At the DFT-r2SCAN level, Ba1 O8 Si2 Te1 (C2/m, monoclinic) shows a heat of formation of -2.4 eV per atom.
At the DFT-r2SCAN level, O8 Pr1 Rb1 W2 (C2/c, monoclinic) shows an effective hole mass along a direction tilted 2° from the c axis of 3.0 m0, a hole effective mass at 2° from the normal to the bc plane of 7.9 m0 and a hole mass along the b-axis of 28 m0.
At the DFT-r2SCAN level, Rh1 Si1 Zr4 (I422, tetragonal) shows a Zr 4d electron count per atom (filled states) of 3.1, a band center ε_4d − E_F of occupied Zr states of -1.67 eV, a Rh 4d electron count per atom (filled states) of 8.3, a band center ε_4d − E_F of occupied Rh states of -3.25 eV, a Si 3p electron count per atom (filled states) of 3.0 and a band center ε_3p − E_F of occupied Si states of -3.04 eV.
At the r2SCAN+rVV10 level, Cs2RbAgCl5 (Cmc21) shows a Cl 3p electron count per atom (filled states) of 5.7 and a band center ε_3p − E_F of occupied Cl states of -1.77 eV.
According to DFT-r2SCAN, TiNiIrGa (I-4m2) has a resistivity × MFP, worst axis of 71.2 ×10⁻¹⁶ Ω m².
At the DFT-r2SCAN level, Au2 In1 La1 Sn1 (P4/nmm, tetragonal) shows a Sn 5p electron count per atom (filled states) of 3.0 and a band center ε_5p − E_F of occupied Sn states of -3.14 eV.
At the r2SCAN+rVV10 level, Cd1 Cl5 Cs1 Zn1 (C2/c, monoclinic) shows a zz component of the Zn electric-field-gradient tensor in its principal axis system of -1.08 ×10²¹ V/m², an EFG asymmetry parameter η at the Zn site of 0.41, a magnitude of the Zn quadrupole coupling constant of 3.18 MHz and a highest NQR transition frequency for Zn of 0.923 MHz.
At the r2SCAN+rVV10 level, Ba2 S6 Th1 U1 (P21/c, monoclinic) shows a heat of formation of -2.2 eV per atom.
According to DFT-r2SCAN, B1 Co1 V1 (Cmcm, orthorhombic) has a V 3d electron count per atom (filled states) of 3.9, a band center ε_3d − E_F of occupied V states of -2.82 eV, a Co 3d electron count per atom (filled states) of 7.7, a band center ε_3d − E_F of occupied Co states of -3.08 eV, a B 2p electron count per atom (filled states) of 2.7 and a band center ε_2p − E_F of occupied B states of -5.11 eV.
According to DFT-r2SCAN, Mg3Ag3Zn2 (Immm) has a ⟨V_Bader⟩(Mg) of 6.1 Å3, a ⟨V_Bader⟩(Ag) of 27.4 Å3 and a ⟨V_Bader⟩(Zn) of 18.1 Å3.
According to r2SCAN shifted to the HSE06 gap, Cu2 Mg1 O4 (I41/amd, tetragonal) has a n_⊥c (λ = 589 nm) of 2.63 and a refractive index along the c axis at 589 nm of 1.82.
According to DFT-r2SCAN, Mg1 Y1 Zn1 (P-62m, hexagonal) has an interband imaginary permittivity ε″ at 3 eV of 6.9 and an interband imaginary permittivity ε″ at 5 eV of 6.2.
According to DFT-r2SCAN, Nd3Si2S8Br (C2/c) has an elastic stiffness C44 of 33.1 GPa, an elastic stiffness C55 of 13.1 GPa, an elastic stiffness C66 of 20.6 GPa, an elastic stiffness C15 of 3.1 GPa, an elastic stiffness C25 of -7.3 GPa and an elastic stiffness C35 of -16.2 GPa.
At the r2SCAN+U level, F4 O2 Pu1 Tl2 (C2/m, monoclinic) shows a Tl 6s electron count per atom (filled states) of 1.8, an occupied Tl 6s band center relative to the valence band maximum of -1.80 eV, a Tl 6p electron count per atom (filled states) of 0.4, an occupied Tl 6p band center relative to the valence band maximum of -2.96 eV, a Pu 6d electron count per atom (filled states) of 1.5 and an occupied Pu 6d band center relative to the valence band maximum of -3.62 eV.
According to r2SCAN + SOC, Cs2KPb2Cl7 (I4/mmm) has a spin-orbit-induced spin splitting in the valence band of 0.00 meV, a k-linear spin-splitting coefficient of the valence band of 0.00 eV Å, a conduction-band spin splitting of 0.00 meV and a spin-splitting coefficient α_CB of 0.00 eV Å.
At the r2SCAN+U level, Br2 Cl4 In2 U1 (C2/m, monoclinic) shows a ΔE_hull of 79 meV atom⁻¹ and a density of 4.07 g/cm^3.
According to DFT-r2SCAN, Pd3 Si1 (I-4, tetragonal) has an interband imaginary permittivity ε″ at 3 eV of 11 and an interband imaginary permittivity ε″ at 5 eV of 6.2.
At the r2SCAN+rVV10 level, Ba1 Bi2 Ga2 (I4/mmm, tetragonal) shows a volume of 29 Å^3/atom.
According to DFT-r2SCAN, Al1 C2 Hf1 Nb2 (P63/mmc, hexagonal) has a volume of 14 Å^3/atom.
According to DFT-r2SCAN, Ba4 O12 Rh1 Ti3 (P3m1, trigonal) has a Ba 5p electron count per atom (filled states) of 5.9, a band center ε_5p − E_F of occupied Ba states of -11.27 eV, a Rh 4d electron count per atom (filled states) of 7.0, a band center ε_4d − E_F of occupied Rh states of -3.47 eV, a Ti 3d electron count per atom (filled states) of 2.0 and a band center ε_3d − E_F of occupied Ti states of -3.89 eV.
According to DFT-r2SCAN, Ag2 Ca1 In4 (Pnma, orthorhombic) has an Ag 4d electron count per atom (filled states) of 9.7, a band center ε_4d − E_F of occupied Ag states of -5.37 eV, an In 5s electron count per atom (filled states) of 1.3, a band center ε_5s − E_F of occupied In states of -5.50 eV, an In 5p electron count per atom (filled states) of 2.3 and a band center ε_5p − E_F of occupied In states of -2.83 eV.
According to r2SCAN+U, CsMnCl3·2H2O (Pcca) has a computed band gap E_g of 4.8 eV.
According to DFT-r2SCAN, Pt9 Sc1 Y2 (P4/mmm, tetragonal) has an optical dielectric constant (real part, 633 nm) of 21 and an Im(ε) at 633 nm of 23.
At the DFT-r2SCAN level, Y2NiAl6Si4 (R-3m) shows an interband imaginary permittivity ε″ at 3 eV of 17 and an interband imaginary permittivity ε″ at 5 eV of 11.
At the r2SCAN+rVV10 shifted to the HSE06 gap level, RbTlCdBr4 (P21/m) shows a refractive index at 589 nm for light polarized along b of 1.89, a refractive index along a* (λ = 589 nm) of 1.92 and a refractive index along the c axis at 589 nm of 1.95.
According to DFT-r2SCAN, In1 La2 Pt1 (Cmcm, orthorhombic) has a nearest-neighbour La–Pt distance of 2.95 angstrom and a nearest-neighbour Pt–In distance of 3.00 angstrom.
At the DFT-HSE06 level, Li3CeS3 (R-3) shows a computed minimum direct band gap of 3.47 eV.
At the r2SCAN+rVV10 level, TlYSiS4 (P212121) shows a ⟨V_Bader⟩(Tl) of 31.5 Å3, a ⟨V_Bader⟩(Y) of 14.6 Å3, a ⟨V_Bader⟩(Si) of 5.3 Å3 and a ⟨V_Bader⟩(S) of 29.6 Å3.
According to DFT-r2SCAN, Ba2 Cu4 Ge1 Sb3 (P-4m2, tetragonal) (remark: metallic, and in good metals electrons carry most of the heat) has a bulk-to-shear modulus ratio of 2.06, a longitudinal speed of sound of 3.88 km/s, a transverse wave speed c_T of 2.11 km/s, a v_m of 2.35 km/s, a Debye temp. of 247 K and a κ_min of 0.56 W m⁻¹ K⁻¹.
At the DFT-HSE06 level, B4 O7 Rb2 (P-1, triclinic) shows a computed band gap E_g of 6.4 eV.
At the DFT-r2SCAN level, Bi1 N2 S1 Sc4 (P-6m2, hexagonal) shows an interband imaginary permittivity ε″ at 3 eV of 8.5 and an interband imaginary permittivity ε″ at 5 eV of 8.1.
At the DFT-r2SCAN level, Mg2Rh3Sn2 (R3m) shows a bare conduction-electron plasma energy E_p of 4.86 eV, a minimum principal-axis bare plasma energy ħω_p,min of 3.95 eV, a lowest volume plasmon energy E_p of 15.59 eV, a localized surface plasmon resonance quality factor −ε_1/ε_2 at 633 nm of 0.45, a solar-weighted absorptance of an optically thick sample of 41 % and a T_vis of a 10 nm film of 35 %.